Crystal, Symmetry, System, Functional, Remark, Result
Ba2TaSnO6, P4/mmm, at 16 GPa, MACE-MPA-0 (machine-learned potential), -, volume per atom 13.3 Å³/atom
SrMg2Sb2O8, "R-3, No. 148", -, DFT-r2SCAN, -, hole effective mass (harmonic mean over directions) 2.709 m0
TiCu2Al, Fm-3m, "+1.6% biaxial strain in the (001) plane, other dimensions held", DFT-r2SCAN, without LO-TO splitting, highest Γ-point phonon frequency 288 cm-1
Sn2In2STe4, "P-3m1, No. 164", -, DFT-HSE06, doubtful: it includes the strain energy of another functional's geometry, formation energy per atom -0.32 eV/atom
MgCu4Tl, "F-43m, No. 216", -, WC, -, formation energy per atom -0.02 eV/atom
NaSnAs, R3m, -, rMS-RPBEl, doubtful: the cell isn't fully relaxed, CBM effective mass 0.28 m0
LaNiZnGe, "R3m, No. 160", -, DFT-r2SCAN, -, ρ(300 K) 49.3 micro-ohm cm
Zr3ScAg4, "I4mm, No. 107", -, DFT-r2SCAN, -, lowest zone-centre optic mode frequency (negative when imaginary) 67.04 cm-1